When the reaction Si2H6(g) + Cl* → SiH3* + SiH3Cl(g) (exchange with a surface group; the two bonds swap partners) at a surface Si atom on Cl-terminated Si(001)-(2×1) (surface cell area 2.36 nm²) is calculated with RPBE//r2SCAN+rVV10 (remark: not checked against measurements), the activation barrier (from the adsorbed state) is 3.18 eV, the transition-state energy (relative to the separated reactants) is 3.31 eV and the reverse barrier (from the adsorbed products) is 2.25 eV.